We ran r2SCAN on 1/2[1-11](110) slip in RuSi (ruthenium monosilicide) (Pm-3m, cubic) (remark: not checked against measurements) and found that its greatest restoring stress (relaxed only along the normal) is 20.58 GPa and its fault energy after the whole slip (relaxed only along the normal) is 1467 mJ/m².
We ran r2SCAN on slip by 1/3[-12-10] on (10-10) in Ti (P63/mmc) (under 3% tensile strain along the plane's normal, counting the work against that constant stress) (remark: not checked against measurements; this method probably overstates the magnetism; the true top may lie between two points) and found that its greatest restoring stress (relaxed only along the normal) is 3.39 GPa.
We ran r2SCAN on 1/2[1-11](110) slip in IrAl (Pm-3m, cubic) (2% in-plane biaxial compression) (remark: not checked against measurements) and found that its greatest restoring stress (relaxed only along the normal) is 10.21 GPa and its fault energy after the whole slip (relaxed only along the normal) is 1270 mJ/m².